Simulation summary

compound  symmetry  system  theory  calculated band gap [eV]
Rb2SrZn2Se3S  Cm  -  PBEsol  1.57
Hf2CrB6  P6/mmm  (10-10) surface, 4.6 Å film  HSE06  0.00